DFT results

When V$_{In}$ (q = 0) in Zr$_{8}$In$_{2}$C$_{3}$N$_{3}$ (P$\bar{3}$m1, #164) (48-atom simulation cell) is calculated with GGA-PBEsol, the DOS within ~0.4 eV of E$_{F}$ is 0.348 states/eV per atom. We ran GGA-PBEsol on ordered Hf$_{0.2}$Ti$_{0.8}$N (I4/mmm, #139) and found that its DOS within ~0.4 eV of E$_{F}$ is 0.407 states/eV per atom. When Pb$_{Bi}$ in Ba$_{2}$SnBiO$_{6}$ (Fm$\bar{3}$m, #225) (1 out of 4) is calculated with AM05, the DOS within ~0.4 eV of E$_{F}$ is 0.089 states/eV per atom. We ran r2SCAN meta-GGA on Ti$_{In}$ in PdIn (Pm$\bar{3}$m, #221) (25% Ti-doped) and found that its DOS within ~0.4 eV of E$_{F}$ is 0.613 states/eV per atom, its spin polarisation near the Fermi level is 31.13 %, its total spin moment m$_{s}$ of the cell is 1.634 μ_B and its largest atomic spin magnetic moment is 1.160 μ_B. We ran vdW-DF3-opt1 on V$_{3}$Se$_{4}$ (P6$_{3}$/m, #176) and found that its DOS within ~0.4 eV of E$_{F}$ is 0.656 states/eV per atom. We ran BLYP on Mg$_{8}$In (I4/mmm, #139) and found that its DOS within ~0.4 eV of E$_{F}$ is 0.402 states/eV per atom. When V$_{Au}$ (q = 0) (site 3 of 4) in PdAu$_{7}$Ag$_{4}$ (P$\bar{1}$, #2) (24-atom simulation cell) is calculated with HSE06 hybrid DFT, the DOS within ~0.4 eV of E$_{F}$ is 0.237 states/eV per atom. We ran GGA-PBEsol on Y$_{2}$Ni$_{6}$AlTl$_{3}$ (C2/m, #12) and found that its DOS within ~0.4 eV of E$_{F}$ is 0.856 states/eV per atom and its ΔE$_{mix}$ vs. Cmmm YNi$_{3}$Al$_{2}$ and Cmmm YNi$_{3}$Tl$_{2}$ is 3.461 meV/atom.